Computed values

We ran optB86b-vdW on an antiparallel bilayer of SnS2 on H-MoTe2 in AbA CbA stacking (sites lettered from the bottom, anions in capitals, strained to a common lattice) (remark: not checked against measurements) and found that its electrostatic potential step (vacuum above minus below) is -241.4 mV, its interlayer shear mode of rigid layers is 18.3 cm-1 and its interlayer breathing mode of rigid layers is 28.3 cm-1.
We ran optB86b-vdW on a bilayer of MoSSe (Se-Mo-S from the bottom) on MoSe2 midway between AbA BaB and AbA CbC stacking (sites lettered from the bottom, anions in capitals, strained to a common lattice) (remark: not checked against measurements) and found that its electrostatic potential step (vacuum above minus below) is -739.6 mV.
We ran optB86b-vdW on a bilayer of WSSe (S-W-Se from the bottom) on MoSSe (S-Mo-Se from the bottom) in AbA BcB stacking (sites lettered from the bottom, anions in capitals, strained to a common lattice) (remark: not checked against measurements) and found that its electrostatic potential step (vacuum above minus below) is 1364.3 mV, its interlayer shear mode of rigid layers is 18.4 cm-1 and its interlayer breathing mode of rigid layers is 29.8 cm-1.
We ran rev-vdW-DF2 on single-layer ZrSe2 capped with an oppositely oriented HfSe2 monolayer in the AbC BaC arrangement (sites lettered from the bottom, anions in capitals, strained to a common lattice) (remark: not checked against measurements) and found that its electrostatic potential step (vacuum above minus below) is -50.3 mV, its interlayer shear mode of rigid layers is 12.4 cm-1 and its interlayer breathing mode of rigid layers is 29.7 cm-1.